molybdenum cluster (n = 5) on a bare monoclinic-phase WO3(001) substrate, most stable isomer lying flat on the surface; r²SCAN+rVV10 (remark: the flat form isn't level); shortest Mo-Mo distance within the cluster 2.22 Å; shortest distance to a surface O atom 1.96 Å; net Bader charge on the cluster 3.30 e; net Hirshfeld spin moment on the cluster 0.3 μB; adhesion energy against the free cluster frozen in this shape (positive if bound) 11.19 eV